1. Ag2HfTeO6 in R3: HSE06 formation energy from the elements -1.5 eV/atom
2. Sc4TaCd5 in P4/mmm: optB88-vdW (remark: doubtful: it includes the strain energy of another functional's geometry) formation energy from the elements -0.2 eV/atom
3. ZrTi2Pt2NiGe3 in P1, P1 order with 56% unlike pairs: r2SCAN+rVV10 (remark: doubtful: it includes the strain energy of another functional's geometry) formation energy from the elements -0.9 eV/atom
4. ZrHf2S in Cmcm: vdW-DF-cx formation energy from the elements -0.9 eV/atom
5. SnGe4Se5 in Immm: PET-MAD-S 1.6 (machine-learned potential) formation energy from the elements -0.2 eV/atom
6. PbCd3SeTe3 in R3m: PET-OMAD-S (machine-learned potential) formation energy from the elements -0.4 eV/atom
7. ZrPd2Ga in P63/mmc: r2SCAN formation energy from the elements -0.8 eV/atom
8. C2Si5 in R3m: PET-OMat-S (machine-learned potential) (remark: doubtful: it relaxed to a cell whose proportions differ from the given one's by over 8%) formation energy from the elements 0.3 eV/atom